Calculated properties

Calculations on ruthenium (Ru) in Fm-3m ([210] tensile deformation with full transverse and shear relaxation) with r2SCAN (remark: past the first instability in r2SCAN) yield a true tensile stress σ at ε = 7.5% of 27.2 GPa, a true tensile stress σ at ε = 10% of 33.5 GPa, a true tensile stress σ at ε = 12.5% of 38.2 GPa, a true tensile stress σ at ε = 15% of 41.2 GPa, a true tensile stress σ at ε = 16.1% of 41.4 GPa and a true tensile stress σ at ε = 17.5% of 41.0 GPa.